Computed values

Within SOGGA11, ordered SnS0.2Se0.6Te0.2 in I4mm is found to have an atomic volume of 26.2 Å3/atom. PtPd2Tl in P4/mmm was studied in DFT-PBEsol, where its incompressibility equals 181 GPa. delafossite AlCuO2 in R-3m (+1% strain applied along the [0001] axis) was studied in DFT (r2SCAN), where its electron band mass equals 0.70 m0. WNb2VSe8 in Pmm2 was studied in r²SCAN+rVV10, where its formation energy equals -0.86 eV atom⁻¹. Within r²SCAN+D3(BJ), Nb2Sn2PtS10 in P-3m1 (at a pressure of 2 GPa) is found to have a unit-cell parameter a of 3.505 Å, a cell length c of 27.85 Å, a calculated density of 5.262 g cm⁻³, an average nearest-neighbor distance of 2.481 Å, a minimum first-shell distance around Sn of 2.523 Å and a maximum distance from Sn to its first-shell neighbors of 2.523 Å. La3Ru2Ga3 in C2/m was studied in DFT (r2SCAN), where its formation energy equals -0.57 eV atom⁻¹. Hf3ZrO8 in Cc was studied in DFT (r2SCAN), where its hole effective mass (harmonic mean over directions) equals 1.085 m0 and its E − E(Pm ordering) equals -0.084 meV/atom. ordered Rb0.5K0.5C in Cc was studied in PET-OMAD-S (machine-learned potential), where its formation energy equals 0.36 eV atom⁻¹.